α-cristobalite SiO2(101) with 4.9 single silanols per nm², reaction O-WF5* + NH3 → O-WF4(NH2)* + HF (co-reactant's ligand exchange; following O-H* + WF6 → O-WF5* + HF; the grafted W is bonded to one O of the surface), 1.63 nm² cell by ωB97M-V//r²SCAN+rVV10 (remark: r2SCAN+rVV10 missed its lab check on barriers; a higher saddle may lie on the way; a lower path may exist; other bonds change too) → overall barrier (largest rise from any state to a later one, desorption included) 1.26 eV
H-Si(111) surface with each top Si atom singly terminated, etch step (*Si)3SiH + F(g) → (*Si)3Si• + HF(g) (F• taking H), 1.15 nm² supercell by rev-vdW-DF2//r²SCAN+rVV10 (remark: r2SCAN+rVV10 missed its lab check on barriers; a lower path may exist; no saddle was found; semilocal DFT tends to lower or remove radicals' barriers) → overall barrier (largest rise from any state to a later one, desorption included) 0.18 eV